Simulation summary

GaAl3P4 in P-43m, interstitial C, an ordered alloy / HSE06 (remark: a lower state may be missing; this method missed its lab check) / transition level above valence band (+1/0) 0.81 eV / transition level below conduction band (+1/0) 1.50 eV / transition level above valence band (0/-1) 1.70 eV / transition level below conduction band (0/-1) 0.60 eV
wurtzite GaN in P63mc, complex of Fe at the Ga position and a F interstitial (Fe_Ga–F_i), total magnetization (μB): 3 for q = +1, 4 for q = 0, metastable minimum for q = 0 / r2SCAN (remark: the same atoms are lower as another defect; may be a broken-symmetry spin state; the pair isn't bound at some charges; this method missed its lab check) / transition level above valence band (+1/0) 0.25 eV / transition level below conduction band (+1/0) 2.12 eV